First-principles data

## methylated amorphous SiO2 (a model of SiOCH), with 2.8 Si-CH3 and 1.4 OH per nm², GeH4 adsorbed, 1.45 nm² cell
r²SCAN+rVV10 results
remark: one patch of a glass that a learned potential made; the slab may have a lower form
shortest H(molecule)–H(surface) distance: 2.29 Å
net Bader charge of the adsorbed molecule: 0.02 e